Calculated properties

We ran PBEsol on the point defect Pd_Cu in Nb5Cu4Si4 [I4/m] (1 of 12 replaced) and found that its energy of substitution is -0.45 eV.
When the point defect Mn_Zn (6-fold site) in Zn2Mo3O8 [P63mc] (1 of 4 replaced) is calculated with LDA (remark: doubtful: it includes the strain energy of another functional's geometry), the energy of substitution is -0.10 eV.
When S substituting for N in V4CP2N [P-3m1] (1 in 4) is calculated with r²SCAN, the energy of substitution is 1.22 eV.
We ran SevenNet-l3i5 (machine-learned potential) on the point defect Zn_In (next to 2 Ca, 8 In and 2 Rh) in CaRhIn4 [Pmma] (1 of 16 replaced) and found that its energy of substitution is 0.09 eV.
We ran r²SCAN on the point defect Bi_Li in LiLa2FeO6 [R-3] (1 of 4 replaced) (remark: not the ground state; doubtful) and found that its energy of substitution is 3.41 eV.
We ran LDA on the point defect Mo_Bi in Pd2BiTe3 [P-3m1] (1 of 6 replaced) (remark: doubtful: it includes the strain energy of another functional's geometry) and found that its energy of substitution is 3.37 eV.
We ran r2SCAN+D3(BJ)-ATM on the point defect As_N in Na5MoNO4 [Cmcm] (1 of 4 replaced) and found that its energy of substitution is 1.05 eV.
When Na substituting for Sn in L12 Ni3Sn [Pm-3m] (1 in 8) is calculated with PBEsol, the energy of substitution is 3.26 eV.
When Cl substituting for Se in YScSe2 [R-3m] (1 in 14) is calculated with OFR2 (remark: doubtful: it includes the strain energy of another functional's geometry), the energy of substitution is 1.10 eV.
We ran MACE-MPA-0 (machine-learned potential) on the point defect Pt_Ir (next to 10 Ir and 2 Rh) in Ir7Rh [Fm-3m] (1 of 28 replaced) and found that its energy of substitution is 0.13 eV.
We ran HSE06 on the point defect S_Se in NiCo2Se4 [I41/amd] (1 of 16 replaced) (remark: doubtful: it includes the strain energy of another functional's geometry) and found that its energy of substitution is -0.13 eV.
When the point defect Pt_Cd in Cd2SnO4 [Pbam] (1 of 8 replaced) is calculated with PBEsol, the energy of substitution is 2.30 eV.
When Li substituting for Au in Ba5Au2Ga [Fmmm] (1 in 8) is calculated with HSE06 (remark: doubtful: it includes the strain energy of another functional's geometry), the energy of substitution is 1.59 eV.
When Ni substituting for Pt (site 1 of 4) in Mg2ZrPt9 [P4/mmm] (1 in 18) is calculated with MACE-MPA-0 (machine-learned potential), the energy of substitution is 0.57 eV.
We ran vdW-DF-cx on Au substituting for Zn in TiCu4ZnAl2 [P4/mmm] (1 in 4) (remark: doubtful: it includes the strain energy of another functional's geometry) and found that its energy of substitution is 0.21 eV.
We ran r²SCAN on the point defect Pd_Al in Mn2AlB2 MAB phase (1 of 5 replaced) (remark: doubtful) and found that its energy of substitution is -0.30 eV.